Computed values

r²SCAN+rVV10//rev-vdW-DF2 predicts that the reaction Mo(N(CH3)2)4(g) + 2 N2H4(g) → Mo(s) + 8 HCN(g) + 12 H2(g) (remark: this method missed its lab check, putting depositions too far uphill) has a reaction energy (electronic) of 14.35 eV, a free energy of reaction, ΔG$_{r}$, at 200 °C and a partial pressure of 1 bar for each gas of 0.18 eV, a free energy of reaction, ΔG$_{r}$, at 300 °C and a partial pressure of 1 bar for each gas of -2.13 eV and a free energy of reaction, ΔG$_{r}$, at 400 °C and a partial pressure of 1 bar for each gas of -4.48 eV. RPBE//rev-vdW-DF2 predicts that the reaction Ru(cymene)(chd)(g) + 7 HCOOH(g) → Ru(s) + 14 CO(g) + 9 CH4(g) (chd: 1,3-cyclohexadiene, cymene: p-cymene) (remark: this method missed its lab check, putting depositions too far uphill) has a reaction energy (electronic) of 4.77 eV, a free energy of reaction, ΔG$_{r}$, at 200 °C and a partial pressure of 1 bar for each gas of -7.57 eV, a free energy of reaction, ΔG$_{r}$, at 300 °C and a partial pressure of 1 bar for each gas of -9.85 eV and a free energy of reaction, ΔG$_{r}$, at 400 °C and a partial pressure of 1 bar for each gas of -12.10 eV. optB88-vdW//rev-vdW-DF2 gives the reaction Rh(CH2CHCHCH2)Cp(g) + 25/2 H2(g) → Rh(s) + 9 CH4(g) (remark: this method missed its lab check, putting depositions too far uphill) a reaction energy (electronic) of -10.90 eV, a free energy of reaction, ΔG$_{r}$, at 200 °C and a partial pressure of 1 bar for each gas of -6.88 eV, a free energy of reaction, ΔG$_{r}$, at 300 °C and a partial pressure of 1 bar for each gas of -6.43 eV and a free energy of reaction, ΔG$_{r}$, at 400 °C and a partial pressure of 1 bar for each gas of -5.95 eV. rev-vdW-DF2 gives the reaction Ir(MeCp)(chd)(g) + 63/2 O3(g) → Ir(s) + 12 CO2(g) + 63/2 O2(g) + 15/2 H2O(g) (chd: 1,3-cyclohexadiene) (remark: this method missed its lab check, putting depositions too far uphill) a reaction energy (electronic) of -107.52 eV, a free energy of reaction, ΔG$_{r}$, at 200 °C and a partial pressure of 1 bar for each gas of -119.84 eV, a free energy of reaction, ΔG$_{r}$, at 300 °C and a partial pressure of 1 bar for each gas of -122.52 eV and a free energy of reaction, ΔG$_{r}$, at 400 °C and a partial pressure of 1 bar for each gas of -125.14 eV.